Computed values

When B-doped wurtzite GaN with B on 12.5% of cation sites (fully relaxed, one Ga₄₂B₆N₄₈ SQS, lowest unconstrained polarization switching pathway found for 48 f.u.) is calculated with r2SCAN+rVV10, the volume per cation site (at the transition state) is 21.53 Å³, the c/a ratio (at the transition state) is 1.646 and the theoretical band gap (at the transition state) is 2.6 eV. When gaseous Ge(OEt)3⁻ (singlet, anion of: triethoxogermanium) is calculated with ωB97X-D3(BJ), the zero-point energy is 5.714 eV. When the reaction N-H* + MoF6 → N-MoF5* + HF (first ligand exchange) on β-Si3N4(0001) with 6.0 NH2 and 6.0 NH per nm² (1.50 nm² cell) is calculated with r2SCAN+rVV10 (remark: not checked against measurements; other bonds change too), the reaction energy (from the separated reactants to the separated products) is -0.95 eV, the reaction energy (from the separated reactants to the adsorbed products, before desorption) is -1.01 eV and the desorption energy of the gaseous product is 0.07 eV. When splitting of Al(CH₃)₃* into co-products Al(CH₃)₂* and CH₃* on the (111) face of copper is calculated with RPBE//rev-vdW-DF2 (remark: only an estimate, as no saddle converged; the reactant is unbound in this method, so this means little), the activation barrier from the adsorbed reactant is 0.25 eV. When the (001) facet of θ-CuAl₂, Al-terminated, with adsorbed CH₃O (simulation cell of 1.46 nm² in the surface plane) is calculated with rev-vdW-DF2 (remark: not checked against measurements; lies above a mixture of thinner and denser layers in rev-vdW-DF2), the mean formation energy per adsorbate (4.1 per nm², against CH4(g), H2O(g) and H2(g)) is -0.35 eV and the mean formation energy per adsorbate (6.8 per nm², against CH4(g), H2O(g) and H2(g)) is -0.35 eV. We ran harmonic transition-state theory on RPBE//rev-vdW-DF2 on the reaction Ti(NH3)I2* → Ti(NH3)I* + I* on N/Ti-terminated TiN(100) and found that its log10 of the forward rate constant in s⁻¹ (200 °C) is 5.6, its log10 of the forward rate constant in s⁻¹ (300 °C) is 7.0 and its log10 of the forward rate constant in s⁻¹ (400 °C) is 8.0. We ran ωB97X-D3(BJ) on gaseous IrH(CO)4⁻ (doublet, anion of: tetracarbonylhydridoiridium) and found that its zero-point energy is 1.039 eV. We ran DD-r2SCAN on a zinc atom occupying a gallium lattice site in GaN (net spin moment: 1 μB for charge 0, 0 μB for charge -1) (remark: such barriers missed their lab check, and real ones can be far lower) and found that its classical capture barrier from the configuration-coordinate curves (electron capture at charge 0) is 1.56 eV. We ran CCSD(T)//ωB97X-D3(BJ) on the gas-phase reaction e + (LiF)2 → LiF⁺ + LiF + 2e (dissociative ionisation) (remark: not checked against measurements) and found that its thermochemical threshold energy at 0 K is 13.61 eV. When the Cu + Os system (two neutral atoms in free space) (spin treatment: unrestricted, state: lowest found) is calculated with scalar-relativistic Hartree-Fock (remark: unlike r2SCAN's), the net number of unpaired spins (0.7 Å apart) is 3, the net number of unpaired spins (1.2 Å apart) is 3, the net number of unpaired spins (1.3 Å apart) is 3, the net number of unpaired spins (1.4 Å apart) is 5, the net number of unpaired spins (1.5 Å apart) is 5 and the net number of unpaired spins (1.6 Å apart) is 5. When the reaction Ni(acac)2* + H* → Ni(acac)* + Hacac* on Al/Ni-terminated NiAl(110) (Hacac: acetylacetone (enol), acac: acetylacetonate) is calculated with rev-vdW-DF2 (remark: this method puts whole depositions too far uphill), the reaction energy (each species adsorbed separately) is 0.13 eV. When cyclic surface species [CH₂CH₂CH₂CHCH] on the Si termination of CoSi₂(111) is calculated with optB88-vdW//rev-vdW-DF2 (remark: the same calculation in rev-vdW-DF2 missed its lab check on binding energies), the harmonic free energy of adsorption at 10 Pa (200 °C) is 0.63 eV, the harmonic free energy of adsorption at 10 Pa (300 °C) is 0.91 eV and the harmonic free energy of adsorption at 10 Pa (400 °C) is 1.18 eV. When the reaction [C2H3O2]* + Hf(MeCp)2Me(OMe) → Me* + [C2H3O2]Hf(MeCp)2(OMe)* (Hf(MeCp)2Me(OMe) = methoxo(methyl)bis(methylcyclopentadienyl)hafnium) at a full inhibitor layer of acetic acid (bound by AcOH + OH* → C2H3O2* + H2O; 6.7 per nm²), less one molecule per cell, on a-HfO₂ (6.7 OH/nm²) (1.19 nm² supercell, gas pressure 10 Pa) is calculated with transition-state theory on r2SCAN+rVV10 (remark: not checked against measurements; one patch of a glass that a learned potential made; the product can fall back, so it assumes a further step that takes 1 s; with estimated vibrations), the log10 of the net rate per site in s⁻¹, ignoring competing reactions (150 °C) is -23.9, the log10 of the net rate per site in s⁻¹, ignoring competing reactions (250 °C) is -22.6 and the log10 of the net rate per site in s⁻¹, ignoring competing reactions (350 °C) is -21.8. When the Rb + Tc system (two neutral atoms in free space) (spin treatment: unrestricted, state: lowest found) is calculated with scalar-relativistic r2SCAN, the net number of unpaired spins (0.9 Å apart) is 0.00, the net number of unpaired spins (1 Å apart) is 0.00, the net number of unpaired spins (1.1 Å apart) is 2, the net number of unpaired spins (1.2 Å apart) is 2, the net number of unpaired spins (1.3 Å apart) is 2 and the net number of unpaired spins (1.4 Å apart) is 2. When the reaction O-[C4H12NSi]* + HfCl4 → O-HfCl3* + [C4H12NSi]Cl at a full inhibitor layer of bis(dimethylamino)dimethylsilane (bound by SiMe2(NMe2)2 + H* → SiC4H12N* + C2H7N; 2.1 per nm²) on a-SiO₂ (4.1 OH/nm²) (lateral cell area: 1.45 nm²) is calculated with r2SCAN+rVV10 (remark: not checked against measurements; from a constrained structure, not a true saddle; one patch of a glass that a learned potential made; the slab has a lower form), the transition-state energy (relative to the separated reactants) is 0.27 eV and the activation barrier (from the adsorbed state) is 1.37 eV. When an O atom (bonded to 1 In, 2 Ga and 1 Zn; 3.81 Å from the defect) at interstitial H (charge -1; as a hydroxyl; nearest metals Zn at 2.4 Å, Ga at 2.5 Å, In at 2.6 Å, In at 2.7 Å and Zn at 3.0 Å) in amorphous InGaZnO4 (cooled at 3 K/ps) is calculated with LAK on r2SCAN geometries (remark: such values missed their lab check; a learned potential made the glass; it may ionize in a larger cell; metals trap two of the electrons, and in HSE06 such forms are almost never as stable as charge +1; includes a lasting rearrangement of the glass), the quadrupole coupling C_Q of ¹⁷O is 2.99 MHz. We ran ωB97M(2) with measured sublimation enthalpies on the reaction Mo(C6H6)2(g) + 6 N2H4(g) → Mo(s) + 12 HCN(g) + 12 H2(g) (remark: the same calculation in ωB97M-V missed its lab check) and found that its reaction enthalpy at 298 K is 7.90 eV. When B-doped wurtzite GaN with B on 4.17% of cation sites (film orientation (0001), -1% biaxial strain, single quasi-random Ga₄₆B₂N₄₈ supercell, lowest unconstrained path located for switching 48 formula units) is calculated with PBEsol (remark: not checked against measurements), the switching barrier is 113.3 meV per formula unit. We ran RPBE//r2SCAN+rVV10 on the etch step (*Si)2(*SiF)Si• + CF4(g) → (*Si)2(*SiF)SiF + CF3(g) (the dangling bond taking F from CF4) on Si(100)-(2×1) surface with every surface dimer terminated by one F per atom (lateral cell area of 1.18 nm²) (remark: r2SCAN+rVV10 missed its lab check on barriers; its electronic state is in doubt; semilocal DFT tends to lower or remove radicals' barriers) and found that its activation barrier (from the adsorbed state) is 0.99 eV, its transition-state energy (relative to the separated reactants) is 1.19 eV, its reverse barrier (from the adsorbed products) is 1.14 eV and its overall barrier (largest rise from any state to a later one, desorption included) is 1.19 eV. We ran r2SCAN+rVV10 on the reaction In* + 3 F* + 2 CO(g) → In vacancy + InF3(CO)2(g) at a top In atom (originally bonded to 6 F) on (011̄2) InF₃ surface (lateral cell area of 1.17 nm²) (remark: not checked against measurements) and found that its overall reaction energy per atom removed is 4.06 eV. We ran r2SCAN-D4//ωB97X-D3(BJ) on gaseous CoCp(CO)(N2) (name: carbonyl(cyclopentadienyl)(dinitrogen)cobalt) (remark: the double hybrid and the other functionals disagree; a ground state's spin is unsure) and found that its vertical ionization energy is 7.14 eV. We ran rev-vdW-DF2 on CH₂CHCHCH surface species on an MoSi₂(112) slab (tetragonal, Si-terminated) and found that its shortest bond from adsorbate C to surface Si is 1.82 Å, its shortest bond from adsorbate C to surface Mo is 2.46 Å, its longest C-H bond length within the adsorbate is 1.10 Å and its longest C-C bond length within the adsorbate is 1.48 Å. We ran ωB97M-V//ωB97X-D3(BJ) on the gas-phase dissociative electron attachment e⁻ + InMe2(OSiH3) → InMe2 + SiH3O⁻ (remark: not checked against measurements) and found that its thermochemical threshold energy at 0 K is 1.12 eV. When H loss from cyclo[CCCH₂CHCHCCHCH]* to the surface, giving cyclo[CCCHCHCCHCHCH]* + H*, on Rh(111) is calculated with RPBE//rev-vdW-DF2 (remark: not checked against measurements), the reaction energy (each species adsorbed separately) is -0.28 eV.